Computed values

low-cristobalite SiO2(101) (single-silanol coverage: 4.9 nm⁻²), band of the bend of CH bonded to two C and O (mixed with the umbrella of CH3 bonded to C; 6 modes per cell) at the reacting site after the step O-H* + Hf(OiPr)4 → O-Hf(OiPr)3* + iPrOH, 1.6 nm² per periodic cell by r²SCAN+rVV10 (remark: the product may have lower forms) -> share of the named motion in the band 69 %